H₂O₂(ads) on Ir(111) at a preadsorbed hfac coverage of 1.9 nm⁻², 1.61 nm² cell, hfac: hexafluoroacetylacetonate by optB88-vdW//rev-vdW-DF2 (remark: the same calculation in rev-vdW-DF2 missed its lab check on clean surfaces; an adsorbed state may be short-lived) -> adsorption energy ΔE_ads (exothermic negative) -0.93 eV
CF₂ at the mono-H-terminated Ge(111) surface, one H per topmost Ge, molecular adsorbate, areal density 0.80 nm⁻² by ωB97M-V//r2SCAN+rVV10 (remark: not checked against measurements; at best metastable, as a reacted form is lower in r2SCAN+rVV10) -> adsorbate binding energy Eb (more negative = stronger binding) 0.44 eV
ZnEt2 adsorbed on chlorinated α-Al2O3(0001), with 5.1 terminal Cl and 5.1 bridging OH per nm², molecular adsorbate, areal density 0.73 nm⁻² by rev-vdW-DF2//r2SCAN+rVV10 (remark: not checked against measurements) -> adsorbate binding energy Eb (more negative = stronger binding) -0.29 eV
SiH4 adsorbed on Mo(321) precovered with 7.2 Br per nm², 1.11 nm² cell by RPBE//rev-vdW-DF2 (remark: the same calculation in rev-vdW-DF2 missed its lab check on clean surfaces; an adsorbed state may be short-lived; it may split as it lands) -> adsorption energy ΔE_ads (exothermic negative) 0.46 eV
N₂H₄ on Ru(0001) with 5.9 preadsorbed Cl atoms per nm², surface cell area 1.02 nm² by rev-vdW-DF2 (remark: this method missed its lab check on clean surfaces) -> adsorption energy ΔE_ads (exothermic negative) -1.83 eV, change in E_ads with respect to the pristine surface (positive = less strongly bound) -0.09 eV
aniline adsorbed on Pt(111), with a quarter layer of O in fcc hollows (2×2), molecular adsorbate, areal density 0.94 nm⁻² by r2SCAN+rVV10 (remark: not checked against measurements; a bond of the surface opens) -> adsorbate binding energy Eb (more negative = stronger binding) -2.03 eV
AlH(CH3)2 adsorbed on Al/Sc-terminated Al3Sc(111) precovered with 2.5 (MeCp) per nm², 2.03 nm² cell by r2SCAN+rVV10//rev-vdW-DF2 (remark: the same calculation in rev-vdW-DF2 missed its lab check on clean surfaces; the surface itself rearranges; the layer rearranges into a higher form than its reference, and a lower one may exist; may include a further rebuilding of the surface) -> adsorption energy ΔE_ads (exothermic negative) -1.37 eV
SiH₂Cl₂ on the CH₃O-modified NbSi₂(101̄2) slab (silicon termination, initial CH₃O surface density 7.8 per nm²), surface cell area 1.53 nm² by optB88-vdW//rev-vdW-DF2 (remark: the same calculation in rev-vdW-DF2 missed its lab check on clean surfaces; the surface itself rearranges; an adsorbed state may be short-lived; it may split as it lands) -> adsorption energy ΔE_ads (exothermic negative) -0.40 eV
SiH₃CH₃ on Si-terminated PtSi(011) (cell axes b < a < c) pre-covered with 15.8 Si/nm², surface cell area 1.58 nm² by r2SCAN+rVV10//rev-vdW-DF2 (remark: the same calculation in rev-vdW-DF2 missed its lab check on clean surfaces; the search may have missed a lower arrangement of the layer) -> adsorption energy ΔE_ads (exothermic negative) -0.34 eV, change in E_ads with respect to the pristine surface (positive = less strongly bound) -0.01 eV
TiF4 adsorbed on Al-terminated γ-TiAl(110) precovered with 17.5 Al per nm², surface cell area 1.37 nm² by optB88-vdW//rev-vdW-DF2 (remark: the same calculation in rev-vdW-DF2 missed its lab check on clean surfaces) -> adsorption energy ΔE_ads (exothermic negative) -1.75 eV, change in E_ads with respect to the pristine surface (positive = less strongly bound) 0.90 eV
MeOH adsorbed on AlN(0001), with three F for every four top Al atoms, coverage 1.00 per nm², intact by HSE06-D3//r2SCAN+rVV10 (remark: not checked against measurements; the slab has an unscreened polarization field; a bond of the surface opens) -> adsorbate binding energy Eb (more negative = stronger binding) -2.46 eV
SiH3(NMe2) adsorbed on α-cristobalite SiO2(101) with 4.9 Cl per nm², molecular adsorbate, areal density 0.61 nm⁻² by rev-vdW-DF2//r2SCAN+rVV10 (remark: not checked against measurements) -> adsorbate binding energy Eb (more negative = stronger binding) -0.32 eV
HCN on θ-CuAl₂(101), Al/Cu termination by optB88-vdW//rev-vdW-DF2 (remark: the same calculation in rev-vdW-DF2 missed its lab check) -> adsorption energy ΔE_ads (exothermic negative) -1.51 eV, formation energy referenced to gas-phase CH₄, NH₃ and H₂ 1.59 eV
Rh(hfac)(CO)2 adsorbed on Rh(211) precovered with 5.6 O per nm², 1.78 nm² cell, hfac: hexafluoroacetylacetonate by rev-vdW-DF2 (remark: this method missed its lab check on clean surfaces) -> adsorption energy ΔE_ads (exothermic negative) -2.13 eV
ClF₃ on the fluorinated anatase TiO₂(101) surface, terminal F 5.2 nm⁻², bridging F 5.2 nm⁻², molecular adsorbate, areal density 0.86 nm⁻² by r2SCAN+rVV10 (remark: not checked against measurements) -> adsorbate binding energy Eb (more negative = stronger binding) -0.34 eV
Al(EtCp) adsorbed on Al/Ru-terminated RuAl(110) by r2SCAN+rVV10//rev-vdW-DF2 (remark: the same calculation in rev-vdW-DF2 missed its lab check; the slab's lower magnetic state isn't used) -> adsorption energy ΔE_ads (exothermic negative) -3.75 eV, formation energy relative to Al(s), CH₄(g) and H₂(g) 5.29 eV
octafluorocyclobutane adsorbed on bare wurtzite ZnO(10-10), molecular adsorbate, areal density 0.75 nm⁻² by RPBE-D3//r2SCAN+rVV10 (remark: not checked against measurements) -> adsorbate binding energy Eb (more negative = stronger binding) -0.34 eV
AlH₂I surface species on a Ni₂Al₃(101̄1) slab with aluminum termination by optB88-vdW//rev-vdW-DF2 (remark: the same calculation in rev-vdW-DF2 missed its lab check) -> adsorption energy ΔE_ads (exothermic negative) -2.55 eV, formation energy relative to Al(s), HI(g) and H₂(g) -2.80 eV
acetylacetone (enol) adsorbed on bare Cu(110), molecular adsorbate, areal density 0.93 nm⁻² by vdW-DF2 (remark: the same calculation in r2SCAN+rVV10 missed its lab check) -> adsorbate binding energy Eb (more negative = stronger binding) -0.64 eV
RuCp2 adsorbed on bare diamond(100), with symmetric dimers (2×1), molecular adsorbate, areal density 0.99 nm⁻² by r2SCAN+rVV10 (remark: this method missed its lab check; partly dissociated, with a bond stretched by over 18%; at best metastable, as a reacted form is lower in r2SCAN+rVV10) -> adsorbate binding energy Eb (more negative = stronger binding) -4.44 eV
C₂H₆ adsorbed on bare hexagonal La₂O₃(0001), molecular adsorbate, areal density 0.83 nm⁻² by r2SCAN+rVV10 -> adsorbate binding energy Eb (more negative = stronger binding) -0.29 eV
Ti(CH3CH(CH3)O)4 adsorbed on Si/Ti-terminated C54-TiSi2(131) (axes a < b < c) by rev-vdW-DF2 (remark: this method missed its lab check) -> adsorption energy ΔE_ads (exothermic negative) -3.74 eV, formation energy referenced to solid Ti and gas-phase CH₄, H₂O and H₂ 0.50 eV
F2 adsorbed on amorphous HfO2 with 6.7 F per nm², coverage 0.84 per nm², intact by HSE06-D3//r2SCAN+rVV10 (remark: not checked against measurements; partly dissociated, with a bond stretched by over 18%; one small patch, and a learned potential made the glass; the surface is metastable, as it has a lower form; at best metastable, as a reacted form is lower in r2SCAN+rVV10) -> adsorbate binding energy Eb (more negative = stronger binding) 0.21 eV
H2 adsorbed on fluorinated bixbyite In2O3(111), with 3.4 bridging F per nm², coverage 0.56 per nm², intact by RPBE-D3//r2SCAN+rVV10 (remark: not checked against measurements) -> adsorbate binding energy Eb (more negative = stronger binding) -0.08 eV
NiCp(NO) adsorbed on Al-terminated NiAl(100) by rev-vdW-DF2 (remark: this method missed its lab check; an adsorbate's ring lies on the surface, and has nearly left its metal) -> adsorption energy ΔE_ads (exothermic negative) -3.82 eV, formation energy with Ni(s), CH₄(g), NH₃(g), H₂O(g) and H₂(g) as reference species 5.37 eV
O₃ on the bare InAs(110) surface, molecular adsorbate, areal density 0.64 nm⁻² by r2SCAN+rVV10 (remark: this method missed its lab check; at best metastable, as a reacted form is lower in r2SCAN+rVV10; a bond of the surface opens) -> adsorbate binding energy Eb (more negative = stronger binding) -2.32 eV
RhF6 adsorbed on Si-terminated MnP-type RhSi(011) (axes b < a < c) precovered with 7.6 I per nm², 1.58 nm² cell by RPBE//rev-vdW-DF2 (remark: the same calculation in rev-vdW-DF2 missed its lab check on clean surfaces; the layer rearranges into a higher form than its reference, and a lower one may exist) -> adsorption energy ΔE_ads (exothermic negative) -2.50 eV
Mo(CO)₆ on Si-terminated tetragonal MoSi₂(112) with 8.5 CO nm⁻² preadsorbed, surface cell area 1.65 nm² by rev-vdW-DF2 (remark: this method missed its lab check on clean surfaces; the surface itself rearranges; the layer rearranges into a lower form than its reference; an adsorbed state may be short-lived; may include a further rebuilding of the surface; the layer is metastable) -> adsorption energy ΔE_ads (exothermic negative) 0.09 eV, change in E_ads with respect to the pristine surface (positive = less strongly bound) 0.63 eV
Ru(EtCp)2 adsorbed on θ-TaN(0001), with a full layer of NH in the places of the next N, molecular adsorbate, areal density 1.12 nm⁻² by rev-vdW-DF2 (remark: not checked against measurements; an idealized termination) -> adsorbate binding energy Eb (more negative = stronger binding) -0.89 eV
SiF3CH3 adsorbed on Ni/Si-terminated NiSi(010) (axes b < a < c) by r2SCAN+rVV10//rev-vdW-DF2 (remark: the same calculation in rev-vdW-DF2 missed its lab check) -> adsorption energy ΔE_ads (exothermic negative) -0.33 eV, ΔEf [CH₄(g)/SiH₄(g)/HF(g)/H₂(g) reference] -4.45 eV
SiH₂Cl₂ on Si-terminated tetragonal WSi₂(112) with 4.0 N(CH₃)₂ nm⁻² preadsorbed, surface cell area 1.24 nm² by r2SCAN+rVV10//rev-vdW-DF2 (remark: the same calculation in rev-vdW-DF2 missed its lab check on clean surfaces) -> adsorption energy ΔE_ads (exothermic negative) -0.38 eV, change in E_ads with respect to the pristine surface (positive = less strongly bound) 0.01 eV
BF₃ on the bare GaN(101̄0) surface, molecular adsorbate, areal density 1.01 nm⁻² by rev-vdW-DF2//r2SCAN+rVV10 (remark: not checked against measurements; partly dissociated, with a bond stretched by over 18%) -> adsorbate binding energy Eb (more negative = stronger binding) -1.85 eV